Computed values

When substitutional In on the Ge site in α-quartz germania (growth conditions chosen to minimise the dopant's formation energy, chemical potentials of -3.2 eV (In) and -3.08 eV (Ge) referenced to the elements) is calculated with r2SCAN with HSE06 band edges + a polaron self-interaction correction (remark: not converged with the cell's size; not checked against measurements), the ΔEf(q = 0) with the Fermi energy at the VBM is 3.07 eV.

We ran r2SCAN+rVV10 with HSE06 band edges on an interstitial Ta atom in 3R-indium monoselenide (under the most favourable growth conditions for the dopant, Δμ_Ta = -0.36 eV relative to the elemental phase) (remark: a lower state may be missing; an unsure finite-size correction; not checked against measurements) and found that its ΔEf(q = +4) with the Fermi energy at the VBM is 2.46 eV and its ΔEf(q = +3) with the Fermi energy at the VBM is 1.85 eV.

When Y on C's site in 3C-SiC (F-43m) (with the pure elements as reservoirs) is calculated with hybrid DFT (HSE06) (remark: a hybrid suits this metal reservoir poorly; not checked against measurements), the ΔEf(q = 0) with the Fermi energy at the VBM is 10.24 eV.

When substitutional Mo on the Cd site in zinc-blende cadmium sulphide (growth conditions chosen to minimise the dopant's formation energy, chemical potentials of 0 eV (Mo) and -0.12 eV (Cd) referenced to the elements) is calculated with r2SCAN with HSE06 band edges (remark: an unsure finite-size correction; not checked against measurements), the ΔEf(q = +4) with the Fermi energy at the VBM is -0.42 eV and the ΔEf(q = +3) with the Fermi energy at the VBM is -0.71 eV.

When substitutional Mo on the Al site in magnesium aluminate spinel (Fd-3m) (Δμi = 0 for all elements, relative to the elemental phases) is calculated with hybrid DFT (HSE06) (remark: a hybrid suits this metal reservoir poorly; not checked against measurements), the ΔEf(q = -1) with the Fermi energy at the VBM is 10.90 eV.

We ran r2SCAN+rVV10 with HSE06 band edges on substitutional Sb on the Mo site in molybdenite (molybdenum disulphide) (P63/mmc) (growth conditions chosen to minimise the dopant's formation energy, chemical potentials of -0.79 eV (Sb) and -2.97 eV (Mo) referenced to the elements) (remark: not checked against measurements) and found that its ΔEf(q = 0) with the Fermi energy at the VBM is 3.56 eV, its ΔEf(q = -1) with the Fermi energy at the VBM is 3.89 eV, its ΔEf(q = -2) with the Fermi energy at the VBM is 5.39 eV and its defect formation energy at mid-gap is 3.15 eV.

When an interstitial Ar atom in orthorhombic HfO2 (hafnia) (Pca21) (under the most favourable growth conditions for the dopant, Δμ_Ar = 0 eV relative to the elemental phase) is calculated with r2SCAN with HSE06 band edges (remark: a lower state may be missing; not checked against measurements), the ΔEf(q = +1) with the Fermi energy at the VBM is 6.13 eV, the ΔEf(q = 0) with the Fermi energy at the VBM is 7.38 eV, the ΔEf(q = -1) with the Fermi energy at the VBM is 12.37 eV, the ΔEf(q = -2) with the Fermi energy at the VBM is 17.39 eV and the defect formation energy at mid-gap is 7.38 eV.

We ran r2SCAN with HSE06 band edges + a polaron self-interaction correction on Cl on O's site in ferroelectric LiTaO3 (R3c) (in the growth that favours it most, with chemical potentials relative to the elements of -2.38 eV for Cl and -4.2 eV for O) (remark: not converged with the cell's size; not checked against measurements) and found that its ΔEf(q = 0) with the Fermi energy at the VBM is 2.63 eV.

We ran r2SCAN with HSE06 band edges on an interstitial Mg atom in sinoite (disilicon dinitride oxide) (under the most favourable growth conditions for the dopant, Δμ_Mg = -1.45 eV relative to the elemental phase) (remark: a lower state may be missing; an unsure finite-size correction; not checked against measurements) and found that its ΔEf(q = +2) with the Fermi energy at the VBM is -4.02 eV and its defect formation energy at mid-gap is 2.60 eV.

When substitutional Mo on the Zn site in wurtzite zinc oxide (P63mc) (growth conditions chosen to minimise the dopant's formation energy, chemical potentials of -0.07 eV (Mo) and -0.08 eV (Zn) referenced to the elements) is calculated with r2SCAN with HSE06 band edges (remark: not checked against measurements), the ΔEf(q = +2) with the Fermi energy at the VBM is -2.82 eV.

We ran r2SCAN+rVV10 with HSE06 band edges on substitutional La on the W site in 2H-tungsten disulfide (growth conditions chosen to minimise the dopant's formation energy, chemical potentials of -5.71 eV (La) and -1.92 eV (W) referenced to the elements) (remark: not checked against measurements) and found that its ΔEf(q = -3) with the Fermi energy at the VBM is 8.72 eV.

When an interstitial Pt atom in w-aluminum nitride (under the most favourable growth conditions for the dopant, Δμ_Pt = -0.25 eV relative to the elemental phase) is calculated with r2SCAN with HSE06 band edges (remark: a lower state may be missing; an unsure finite-size correction; not checked against measurements), the ΔEf(q = +4) with the Fermi energy at the VBM is 3.27 eV, the ΔEf(q = +3) with the Fermi energy at the VBM is 3.76 eV and the ΔEf(q = +2) with the Fermi energy at the VBM is 4.90 eV.

When an interstitial As atom in wurtzite indium nitride (at Δμ(As) = -0.78 eV vs. the element) is calculated with r2SCAN with HSE06 band edges + a hydrogenic model with r2SCAN's band mass (remark: an unsure finite-size correction; a lower state may be missing; not checked against measurements), the ΔEf(q = +2) with the Fermi energy at the VBM is 2.73 eV, the ΔEf(q = +1) with the Fermi energy at the VBM is 3.38 eV and the ΔEf(q = 0) with the Fermi energy at the VBM is 4.05 eV.

When S on As's site in zinc-blende InAs (F-43m) (in the growth that favours it most, with chemical potentials relative to the elements of -1.41 eV for S and -0.72 eV for As) is calculated with r2SCAN+rVV10 with HSE06 band edges (remark: not checked against measurements), the ΔEf(q = +1) with the Fermi energy at the VBM is -0.40 eV and the defect formation energy at mid-gap is -0.19 eV.

We ran r2SCAN with HSE06 band edges on substitutional P on the Zr site in zircon (ZrSiO4) (growth conditions chosen to minimise the dopant's formation energy, chemical potentials of 0 eV (P) and -4.62 eV (Zr) referenced to the elements) (remark: not checked against measurements) and found that its ΔEf(q = +1) with the Fermi energy at the VBM is 3.44 eV, its ΔEf(q = 0) with the Fermi energy at the VBM is 6.22 eV, its ΔEf(q = -1) with the Fermi energy at the VBM is 8.84 eV, its ΔEf(q = -2) with the Fermi energy at the VBM is 14.87 eV and its defect formation energy at mid-gap is 5.62 eV.

We ran r2SCAN with HSE06 band edges on substitutional vanadium on the Ga site in wurtzite gallium nitride (P63mc) (growth conditions chosen to minimise the dopant's formation energy, chemical potentials of -1.41 eV (V) and 0 eV (Ga) referenced to the elements) (remark: not checked against measurements) and found that its ΔEf(q = +2) with the Fermi energy at the VBM is -2.00 eV, its ΔEf(q = +1) with the Fermi energy at the VBM is -0.62 eV, its ΔEf(q = 0) with the Fermi energy at the VBM is 1.37 eV and its defect formation energy at mid-gap is 0.99 eV.